SbSeBr [No. 62], iodine at the bromine position, 1 in every 8 substituted by r2SCAN meta-GGA (remark: doubtful: it includes the strain energy of another functional's geometry) → substitution energy 0.39 eV
TaNbRu2 [P4/mmm], Zr substituting for Ta, 1 in 8 by PET-MAD-S 1.6 (machine-learned potential) → substitution energy -0.35 eV
Zr6CN3 [R3], O substituting for N (site 3 of 3), 1 in 12 by DFT (PBE) → substitution energy -1.98 eV
TaTiCN [No. 123], zirconium at the titanium position, 1 in every 8 substituted by PET-OMAD-S (machine-learned potential) → substitution energy 0.33 eV
InLiO [No. 65], magnesium at the indium position, biaxially strained by -0.8% in the ordered crystal's own (110) plane, 1 out of 8 by DFT (PBEsol) → substitution energy -1.17 eV
Ti3InN4 [Pm-3m], O substituting for N (next to 6 Ti), 1 in 16 by DFT (PBE) (remark: doubtful: it includes the strain energy of another functional's geometry) → substitution energy -2.26 eV
PtCuAl3 [P-3m1], Co substituting for Al (next to 6 Al, 1 Cu and 4 Pt), 1 in 18 by DFT (PBEsol) (remark: doubtful: it includes the strain energy of another functional's geometry) → substitution energy 1.57 eV
TaMoS4 [No. 187], arsenic at the sulfur position (next to 3 Ta), 1 in every 16 substituted by PBE+D3(BJ) → substitution energy 2.39 eV